Calculated properties

| Crystal | Case | Functional | DOS near E_F (about ±0.2 eV) [states/eV per atom] | Energy relative to the unstrained structure [meV atom⁻¹] | ⟨σ_∥⟩ (tension positive) [GPa] |
|---|---|---|---|---|---|
| α-gallium | +2.4% biaxial strain in the (100) plane | DFT (PBEsol) | 0.202 | 5.880 | 1.838 |